ωB97M-V//ωB97X-D3(BJ) predicts that the reaction of SiF(OH)<sub>3</sub> with H<sub>2</sub>O to form Si(OH)<sub>4</sub> and HF in the gas phase (remark: this method missed its lab check on activation energies) has an enthalpy barrier at 298 K with respect to the free reactants on the singlet potential energy surface of 89.6 kJ mol⁻¹.
PBEsol predicts that the band of the antisymmetric Si-O stretch of O bonded to two Si (one mode per cell) at the reacting site before the step O-SiH3* + H2O → O-SiH2(OH)* + H2 (earlier: SiH3(NiPr2) binds at O-H and loses NiPr2 as HNiPr2) on α-cristobalite SiO2(101) with 4.9 single silanols per nm² (1.6 nm² cell) has an average bond length for the stretching mode of 1.625 Å.